| compound | case | theory | remark | transition-state energy (relative to the separated reactants) [eV] | activation barrier (from the adsorbed state) [eV] | shift of the transition-state energy by the inhibitor (inhibited less uninhibited surface, each at its best site) [eV] | reaction energy (from the separated reactants to the adsorbed products) [eV] | reaction energy (from the separated reactants to the separated products) [eV] |
|---|---|---|---|---|---|---|---|---|
| methylated amorphous SiO2 (a model of SiOCH), with 2.8 Si-CH3 and 1.4 OH per nm² | reaction O-H* + Ru(dmpd)2 → O-Ru(dmpd)* + Hdmpd (Ru(dmpd)2 = bis(2,4-dimethylpentadienyl)ruthenium) at a full inhibitor layer of (dimethylamino)trimethylsilane (bound by SiMe3(NMe2) + H* → SiC3H9* + C2H7N; 0.7 per nm²), 1.45 nm² cell | rev-vdW-DF2//r²SCAN+rVV10 | not checked against measurements; one patch of a glass that a learned potential made; the slab may have a lower form | 1.07 | 1.68 | 0.57 | 0.41 | 1.39 |